DFT results

PBE predicts that a sheet of InS has an ionisation energy of 6.34 eV.

PBE predicts that the (100) surface of monoclinic GaAlO₃ (film thickness 17.7 Å) has an ionisation energy of 6.82 eV.

HSE06@PBE gives the (110) surface of zincblende CdSe (F4̄3m, no. 216) (film thickness 11.0 Å) an ionisation energy of 6.24 eV. Experiment gives CdSe (phase not stated) an ionisation energy of 6.62 eV (single crystal, (110) face, 1x1 surface).

PBE predicts that a 2D form of GeP has an ionisation energy of 5.67 eV.

PBE gives the (112̄0) surface of YAlO₃ (R3̄c, no. 167) (film thickness 10.6 Å) an ionisation energy of 6.45 eV.

PW91 gives a sheet of MoSSe (remark: doubtful) an ionisation energy of 5.32 eV.

PBEsol predicts that the (110) surface of ZnO (P4₂/mnm, no. 136) (film thickness 13.7 Å) has an ionisation energy of 5.98 eV. Experimentally, ZnO (P63mc) has an ionisation energy of 7.82 eV (photoemission threshold).

PBE gives an In_Mo center in a sheet of WMoS₄ (in-plane strain εxx = εyy = +1%, 16.7% In) an ionisation energy of 5.34 eV.

HSE06@PBE predicts that the (001) surface of YNbO₄ (P2/c, no. 13) (film thickness 7.9 Å) has an ionisation energy of 8.40 eV.

PBEsol predicts that the (010) surface of GeSi₅ (Imm2, no. 44) (H-capped slab of thickness 17.4 Å) has an ionisation energy of 4.51 eV.

rSCAN predicts that a 2D form of HfSSe (P3m1, no. 156) (number of layers: 2) (remark: doubtful) has an ionisation energy of 6.03 eV.

HSE06@PBE predicts that a 2D form of W₂MoS₅Se (Cm, no. 8) (number of layers: 2) (remark: doubtful) has an ionisation energy of 5.65 eV.

RPBE+D3 predicts that a (001) film of InI (about 12 Å thick) has an ionisation energy of 4.81 eV.

AM05 gives the (11-20) surface of InGa2SbAs2 (P3m1) (8.6 Å film) an ionisation energy of 4.73 eV.

HSE06@PBE predicts that the (112̄0) surface of GaAlN₂ (P3m1, no. 156) (film thickness 9.4 Å) has an ionisation energy of 6.72 eV.

r2SCAN predicts that a 2D form of orthorhombic PdS₂ (Pbca, no. 61) (1-layer slab) has an ionisation energy of 5.72 eV.